non-crystalline In–Ga–Zn oxide with [In]:[Ga]:[Zn] = 2:1:2, In atom (bonded to 6 O; 3.86 Å from the defect) at an O vacancy holding one H (charge +1; as H on metal; the missing O was bonded to 2 Ga and 1 Zn; nearest metals Ga at 1.7 Å, Zn at 2.1 Å, Ga at 2.8 Å, Zn at 2.9 Å and In at 3.4 Å); HSE06 on r2SCAN geometries (remark: such values missed their lab check, which had only other elements; a learned potential made the glass; includes a lasting rearrangement of the glass); quadrupole coupling C_Q of ¹¹⁵In 213 MHz